First-principles data

Q: What does r2SCAN+U give for monoclinic AuVMoO<sub>6</sub> in P2<sub>1</sub>/m, No. 11?
A: The computed least direct gap is 1.73 eV.

Q: What does HSEsol give for orthorhombic In<sub>5</sub>As<sub>2</sub>PSe<sub>3</sub> in Pmm2, No. 25?
A: The computed least direct gap is 0.92 eV, the computed band gap with spin-orbit coupling is 0.91 eV, the density is 5.32 g/cm³ and the energy above competing phases is 13 meV/atom.

Q: What does DFT-HSE06 give for monoclinic BiO<sub>2</sub> in C2/c, No. 15?
A: The computed least direct gap is 1.84 eV.
In the lab, BiO2 (monoclinic, C2/c) shows an optical gap of 2.0 eV (powder, UV-Vis diffuse reflectance).

Task: estimate the DFT-HSE06 result for SnS2 in P-3.
Answer: computed least direct gap 2.41 eV
In the lab, SnS2 (CdI2 type (C6), P-3m1) shows a smallest direct gap of 2.88 eV (direct transition, optical absorption).

Q: What does DFT-HSE06 give for monoclinic Cd<sub>3</sub>Zn<sub>7</sub>Al<sub>4</sub>Se<sub>15</sub> in Cm, No. 8?
A: The computed least direct gap is 2.67 eV.

Q: What does DFT-HSE06 give for cubic Ca<sub>6</sub>Sn<sub>2</sub>O in Fm-3m, No. 225?
A: The computed least direct gap is 0.79 eV and the computed band gap with spin-orbit coupling is 0.64 eV.

Q: What does DFT-HSE06 give for orthorhombic K<sub>2</sub>GeP<sub>2</sub> in Ibam, No. 72?
A: The computed least direct gap is 2.16 eV.

Q: What does DFT-HSE06 give for monoclinic Sn<sub>2</sub>OF<sub>2</sub> in C2/m, No. 12?
A: The computed least direct gap is 3.28 eV and the computed band gap with spin-orbit coupling is 3.11 eV.

Task: estimate the DFT-HSE06 result for Mn(SeO3)2 in P21/c.
Answer: computed least direct gap 3.49 eV, density 4.04 g/cm³ and energy above competing phases -45 meV/atom

Q: What does DFT-HSE06 give for tetragonal Sr<sub>4</sub>As<sub>2</sub>Se in I-42d, No. 122?
A: The computed least direct gap is 2.14 eV and the computed band gap with spin-orbit coupling is 2.05 eV.

Q: What does DFT-HSE06 give for orthorhombic MgCdS<sub>2</sub> in Pna2<sub>1</sub>, No. 33?
A: The computed least direct gap is 3.37 eV and the computed band gap with spin-orbit coupling is 3.34 eV.

Task: estimate the DFT-HSE06 result for MgSb2O4 in P42/mbc.
Answer: computed least direct gap 3.42 eV

Task: estimate the DFT-HSE06 result for cubic NaLa<sub>3</sub>GeSe<sub>3</sub> in I4<sub>1</sub>32, No. 214.
Answer: computed least direct gap 0.51 eV and computed band gap with spin-orbit coupling 0.38 eV

Task: estimate the r2SCAN+rVV10 result for tetragonal CuIn<sub>3</sub>P<sub>2</sub>Te<sub>2</sub> in P-4m2, No. 115.
Answer: computed least direct gap 0.31 eV

Task: estimate the DFT-HSE06 result for trigonal CaCdAlSiAs in P3m1, No. 156.
Answer: computed least direct gap 0.95 eV

Q: What does DFT-HSE06 give for RbAgIn2O4 in P-3m1?
A: The computed least direct gap is 3.13 eV and the computed band gap with spin-orbit coupling is 2.17 eV.

Q: What does DFT-HSE06 give for monoclinic Cs<sub>3</sub>Al<sub>3</sub>Sb<sub>4</sub> in P2<sub>1</sub>/c, No. 14?
A: The computed least direct gap is 1.57 eV and the computed band gap with spin-orbit coupling is 1.45 eV.

Task: estimate the DFT-HSE06 result for olivine-type Mg<sub>2</sub>GeSe<sub>4</sub>.
Answer: computed least direct gap 2.55 eV and computed band gap with spin-orbit coupling 2.30 eV
In the lab, it shows a band gap of 2.02 eV (orthorhombic, single crystal).

Q: What does DFT-HSE06 give for rhombohedral In<sub>2</sub>Se<sub>2</sub>S in R-3m, No. 166?
A: The computed least direct gap is 1.31 eV.

Q: What does r2SCAN+rVV10 give for Cs4ZnTe5 in C2/c?
A: The computed least direct gap is 1.70 eV.

Task: estimate the DFT-HSE06 result for tetragonal CuCo<sub>2</sub>InS<sub>4</sub> in I-42m, No. 121.
Answer: computed least direct gap 2.88 eV and computed band gap with spin-orbit coupling 2.62 eV

Task: estimate the DFT-HSE06 result for B1 ZnO.
Answer: computed least direct gap 3.96 eV
Experimentally, ZnO (P63mc) has a band gap of 3.2 eV (300 K).

Task: estimate the DFT-HSE06 result for triclinic Ca<sub>3</sub>N<sub>2</sub> in P-1, No. 2.
Answer: computed least direct gap 1.19 eV
As measured, Ca3N2 (α, anti-bixbyite, Ia-3) has a band gap of 1.55 eV.

Q: What does DFT-HSE06 give for double perovskite Sr<sub>2</sub>AlTaO<sub>6</sub>?
A: The computed least direct gap is 5.23 eV.